At the r2SCAN+rVV10 level, one He atom in Hf2Si2O5N2 (amorphous) (at one cell's bottleneck, in a ring of 2 Hf, 6 Si, 1 N and 7 O atoms, centred 1.97 Å from the nearest atom of the undisturbed glass, closest contact He to O 2.19 Å, at the transition state) (remark: a learned potential made the glass) shows a maximum guest harmonic frequency in the frozen-host approximation of 590 1/cm and a 2nd highest harmonic frequency from the guest-only partial Hessian of 360 1/cm. According to r2SCAN+rVV10, one CH4 molecule in GeS2 (amorphous) (most stable site in a single supercell, center 3.81 Å from the nearest unperturbed host atom, shortest guest–host distance d(H–S) = 3.12 Å, static) (remark: a learned potential made the glass) has a rigid-host harmonic frequency ω of guest mode 7 (in descending order of frequency) of 1310 1/cm, a rigid-host harmonic frequency ω of guest mode 8 (in descending order of frequency) of 1310 1/cm, a rigid-host harmonic frequency ω of guest mode 9 (in descending order of frequency) of 1300 1/cm, a rigid-host harmonic frequency ω of guest mode 10 (in descending order of frequency) of 130 1/cm, a rigid-host harmonic frequency ω of guest mode 11 (in descending order of frequency) of 130 1/cm and a rigid-host harmonic frequency ω of guest mode 12 (in descending order of frequency) of 80 1/cm. At the r2SCAN+rVV10 level, one NO molecule in TiSi2O6 (amorphous) (at one cell's bottleneck, in a ring of 2 Ti, 4 Si and 6 O atoms, centred 1.88 Å from the nearest atom of the undisturbed glass, closest contact N to O 2.46 Å, at the transition state) (remark: a learned potential made the glass; the search can miss sites where the gas takes an electron or reacts) shows a maximum guest harmonic frequency in the frozen-host approximation of 1910 1/cm, a 2nd highest harmonic frequency from the guest-only partial Hessian of 310 1/cm, a 3rd highest guest harmonic frequency in the frozen-host approximation of 260 1/cm, a rigid-host harmonic frequency ω of guest mode 4 (in descending order of frequency) of 180 1/cm and a rigid-host harmonic frequency ω of guest mode 5 (in descending order of frequency) of 180 1/cm. According to r2SCAN+rVV10, one H2 molecule in La2Si2O7 (amorphous) (at one cell's bottleneck, in a ring of 2 La, 3 Si and 5 O atoms, centred 1.76 Å from the nearest atom of the undisturbed glass, closest contact H to O 1.96 Å, at the transition state) (remark: a learned potential made the glass; a structure isn't fully relaxed; the top is approximate, as no saddle converged) has a maximum guest harmonic frequency in the frozen-host approximation of 4410 1/cm, a 2nd highest harmonic frequency from the guest-only partial Hessian of 930 1/cm, a 3rd highest guest harmonic frequency in the frozen-host approximation of 650 1/cm, a rigid-host harmonic frequency ω of guest mode 4 (in descending order of frequency) of 540 1/cm and a rigid-host harmonic frequency ω of guest mode 5 (in descending order of frequency) of 440 1/cm. At the r2SCAN+rVV10 level, one triplet O2 molecule in Ta3N5 (amorphous) (most stable site in a single supercell, center 1.89 Å from the nearest unperturbed host atom, shortest guest–host distance d(O–N) = 2.27 Å, static) (remark: a learned potential made the glass; bonds of the glass change; the search can miss sites where the gas takes an electron or reacts; for the intact gas, which may also react with the glass; the gas is partly an ion, which semilocal DFT favours; some of the gas's spin passes to the glass) shows a maximum guest harmonic frequency in the frozen-host approximation of 950 1/cm, a 2nd highest harmonic frequency from the guest-only partial Hessian of 480 1/cm, a 3rd highest guest harmonic frequency in the frozen-host approximation of 350 1/cm, a rigid-host harmonic frequency ω of guest mode 4 (in descending order of frequency) of 280 1/cm, a rigid-host harmonic frequency ω of guest mode 5 (in descending order of frequency) of 250 1/cm and a rigid-host harmonic frequency ω of guest mode 6 (in descending order of frequency) of 230 1/cm. At the r2SCAN+rVV10 level, one He atom in amorphous LaAlO3 (at one cell's lowest site, centred 2.56 Å from the nearest atom of the undisturbed glass, closest contacts He to O 2.62 Å and He to O 2.63 Å, at rest) (remark: a learned potential made the glass) shows a maximum guest harmonic frequency in the frozen-host approximation of 310 1/cm, a 2nd highest harmonic frequency from the guest-only partial Hessian of 200 1/cm and a 3rd highest guest harmonic frequency in the frozen-host approximation of 180 1/cm. According to r2SCAN+rVV10, one NO molecule in amorphous porous organosilicate (SiCOH) with a 2:3 molar ratio of methyl groups to silicon (Si27C18O45H54 structural model) (saddle-point configuration at one amorphous cell's bottleneck, nearest atom 3.03 Å from the bottleneck center in the gas-free matrix, minimum penetrant–matrix distance O–H 2.99 Å) (remark: the glass is a bond-switching model; the search can miss sites where the gas takes an electron or reacts; a lower path may be missing; the top is approximate, as no saddle converged) has a maximum guest harmonic frequency in the frozen-host approximation of 1990 1/cm, a 2nd highest harmonic frequency from the guest-only partial Hessian of 60 1/cm, a 3rd highest guest harmonic frequency in the frozen-host approximation of 50 1/cm and a rigid-host harmonic frequency ω of guest mode 4 (in descending order of frequency) of 40 1/cm. According to r2SCAN+rVV10, one Ar atom in amorphous ZrSiO4 (at one cell's bottleneck, in a ring of 3 Zr, 4 Si and 7 O atoms, centred 1.46 Å from the nearest atom of the undisturbed glass, closest contact Ar to O 2.47 Å, at the transition state) (remark: a learned potential made the glass; bonds of the glass change) has a maximum guest harmonic frequency in the frozen-host approximation of 330 1/cm and a 2nd highest harmonic frequency from the guest-only partial Hessian of 230 1/cm. According to r2SCAN+rVV10, one H2O molecule in MgSiO3 (amorphous) (most stable site in a single supercell, center 2.45 Å from the nearest unperturbed host atom, shortest guest–host distance d(H–O) = 1.81 Å, static) (remark: a learned potential made the glass; bonds of the glass change; for the intact gas, which may also react with the glass) has a maximum guest harmonic frequency in the frozen-host approximation of 3510 1/cm, a 2nd highest harmonic frequency from the guest-only partial Hessian of 3350 1/cm, a 3rd highest guest harmonic frequency in the frozen-host approximation of 1670 1/cm, a rigid-host harmonic frequency ω of guest mode 4 (in descending order of frequency) of 830 1/cm, a rigid-host harmonic frequency ω of guest mode 5 (in descending order of frequency) of 750 1/cm and a rigid-host harmonic frequency ω of guest mode 6 (in descending order of frequency) of 620 1/cm.